First-principles data

Ti2ON2 (C2/c) was studied in HSE06 hybrid DFT, where its volume equals 10.2 Å³ per atom.